First-principles data

Task: estimate the DFT (PBEsol) result for B2 MgAu (space group Pm-3m).
Answer: average DOS within approximately ±0.4 eV of the Fermi level 0.282 states/eV per atom

Task: estimate the DFT (PBE) result for neutral Ni_Ge (next to 3 Ir, 1 Ni and 5 Pd) in IrPd2NiGe2 (space group P21/m) (24-atom cell).
Answer: average DOS within approximately ±0.4 eV of the Fermi level 0.609 states/eV per atom, spin polarisation near the Fermi level -2.86 %, total magnetization of the cell 0.962 μ_B and maximum site-projected spin moment 0.465 μ_B

Task: estimate the GFN1-xTB (tight binding) result for Cl substituting for Se (next to 3 Nb) in NbWS2Se2 (space group P3m1) (25% Cl).
Answer: average DOS within approximately ±0.4 eV of the Fermi level 0.455 states/eV per atom

Task: estimate the DFT (PBEsol) result for Cu substituting for Li in AuLiGa (space group F-43m) (6.25% Cu).
Answer: average DOS within approximately ±0.4 eV of the Fermi level 0.420 states/eV per atom

Q: What does DFT (PBE) give for Ge_Sb in CuAl2-type CrSb2 (1 in 16)?
A: The average DOS within approximately ±0.4 eV of the Fermi level is 0.687 states/eV per atom, the spin polarisation near the Fermi level is 22.68 %, the total magnetization of the cell is 15.74 μ_B and the maximum site-projected spin moment is 2.167 μ_B.

Q: What does DFT (r2SCAN) give for AgTe2Se (space group I4/mmm)?
A: The average DOS within approximately ±0.4 eV of the Fermi level is 0.392 states/eV per atom.

Task: estimate the DFT (r2SCAN) result for TaNb2C3 (space group P2/m).
Answer: average DOS within approximately ±0.4 eV of the Fermi level 0.331 states/eV per atom

Task: estimate the DFT (PBE) result for a neutral Al vacancy (next to 8 Al and 4 Cu) in CuAl3 (space group P4/mmm) (32-atom cell) (remark: doubtful).
Answer: average DOS within approximately ±0.4 eV of the Fermi level 0.373 states/eV per atom